Computed values

According to HSE06, a Ge_Cd center in wurtzite CdS in P63mc (1 in 18) (remark: doubtful: it includes the strain energy of another functional's geometry) has a ΔE_sub of 2.0 eV.
At the PBEsol level, a Mg_Ti center in B11 TiAg in P4/nmm (1 in 16) (remark: doubtful) shows a ΔE_sub of 0.8 eV.
At the HSE06 level, a Cd_Ag center (next to 8 Ag and 4 Ga) in ordered Ag3Ga0.5Al0.5 in P4/mmm (1 in 24) shows a ΔE_sub of 0.0 eV.
According to PET-OMAD-S (machine-learned potential), a Hf_Sc center in Sc2PdAu in P4/mmm (1 in 16) has a ΔE_sub of 0.6 eV.
At the PBEsol level, a Hg_Au center (site 4 of 7) in Au13Cu3 in Amm2 (1 in 26) shows a ΔE_sub of 0.1 eV.
At the r2SCAN level, an In_Mo center in MoO3-II in P21/m (1 in 8) (remark: doubtful: it includes the strain energy of another functional's geometry) shows a ΔE_sub of 7.5 eV.
According to r2SCAN, a Hf_Cu center in Ba2CuO3 in Immm (1 in 5) (remark: doubtful: two programs disagree under PBEsol) has a ΔE_sub of -4.9 eV.
At the SevenNet-0 (machine-learned potential) level, Cu substituting for Pb in PbCd3SSe3 in Pmm2 (1 in 4) shows a ΔE_sub of 0.7 eV.
According to PBEsol, a Ge_Si center in YRe4Si2 in P42/mnm (1 in 8) has a ΔE_sub of 0.8 eV.
According to rVV10, an As_S center (site 4 of 6) in ZrSn3S6Se2 in P3m1 (1 in 18) has a ΔE_sub of 1.9 eV.
At the optB86b-vdW level, a Hf_Zr center (next to 2 N and 2 Ru) in Zr4RuN2 in Cmcm (1 in 16) (remark: doubtful: it includes the strain energy of another functional's geometry) shows a ΔE_sub of -0.1 eV.
According to PET-OMat-S (machine-learned potential), Pt substituting for Au in NiAu2In in P4/mmm (1 in 16) has a ΔE_sub of -0.5 eV.
According to r²SCAN+rVV10, Cr substituting for V in VPt2S6 in P-3m1 (1 in 4) has a ΔE_sub of 0.5 eV.
At the HSE06 level, Se substituting for Te in KMgTlSiTe4 in I222 (1 in 16) shows a ΔE_sub of -0.5 eV.
According to BEEF-vdW, a Ge_As center (site 2 of 2) in Cs2Mo3As3 in P-6m2 (1 in 12) (remark: doubtful: it includes the strain energy of another functional's geometry) has a ΔE_sub of 1.1 eV.
At the AM05 level, a Sn_Al center (site 1 of 2) in CaAl2O4 in P21/m (1 in 8) (remark: doubtful: it includes the strain energy of another functional's geometry) shows a ΔE_sub of 6.2 eV.
At the r²SCAN+rVV10 level, Fe substituting for Ir (next to 8 Ir and 4 Rh) in VIr6Rh in P4/mmm (1 in 24) shows a ΔE_sub of -0.1 eV.
At the SG4 level, a S_I center (site 1 of 2) in RbKPb2I6 in R3 (1 in 18) shows a ΔE_sub of 1.9 eV.
According to vdW-DF2, a Hg_Cd center in Ag2CdSiS4 in Pmn21 (1 in 4) (remark: doubtful: it includes the strain energy of another functional's geometry) has a ΔE_sub of 1.2 eV.
At the r2SCAN level, a P_Si center (site 1 of 4) in ordered Ge0.75Si0.25 in P3m1 (1 in 12) shows a ΔE_sub of 0.5 eV.
According to PET-MAD-S 1.6 (machine-learned potential), Sb substituting for Sn (next to 3 Ge and 1 Si) in Si2GeSn in P3m1 (1 in 12) has a ΔE_sub of 0.3 eV.
According to PBEsol, C substituting for N in Ba3CrN3 in P63/m (1 in 12) has a ΔE_sub of 2.6 eV.
At the r²SCAN+rVV10 level, Co substituting for Bi in MgBi2O6 in P42/mnm (1 in 8) shows a ΔE_sub of 2.0 eV.
At the r2SCAN level, Ga substituting for In (next to 3 As, 2 In and 1 Sb) in In3AsSb2 in P1 (1 in 18) (remark: doubtful: it includes the strain energy of another functional's geometry) shows a ΔE_sub of 0.1 eV.
At the PET-OMat-S (machine-learned potential) level, a Bi_Mo center (next to 6 S) in NbMo3S7Se in Pm (1 in 6) (remark: doubtful: it includes the strain energy of another functional's geometry) shows a ΔE_sub of 5.4 eV.
At the mBEEF level, a Cu_Co center in CoPtO4 in I41md (1 in 4) (remark: doubtful: it includes the strain energy of another functional's geometry) shows a ΔE_sub of 2.8 eV.
According to SevenNet-0 (machine-learned potential), a Sr_Ba center in Ba2AuGa3Al4 in P-4m2 (1 in 8) has a ΔE_sub of 0.1 eV.
According to PBEsol, Si substituting for Ga (next to 6 Ga, 3 Rh, 4 Ru and 1 Sc) in ScRu2RhGa4 in R-3m (1 in 16) has a ΔE_sub of -0.3 eV.
At the PET-OMat-S (machine-learned potential) level, a Rh_Pt center in Cr3Si-type Nb3Pt (1 in 8) shows a ΔE_sub of 0.6 eV.
At the LDA level, C substituting for P (site 4 of 5) in In5GaP5As in P3m1 (1 in 20) (remark: doubtful: it includes the strain energy of another functional's geometry) shows a ΔE_sub of 3.1 eV.
At the SG4 level, a Hf_La center (site 1 of 2) in MgLa3In12 in P4/mmm (1 in 6) (remark: doubtful: it includes the strain energy of another functional's geometry) shows a ΔE_sub of 1.8 eV.
According to HSE06, a Sb_Bi center in YBiO3 in R3c (1 in 6) has a ΔE_sub of -0.2 eV.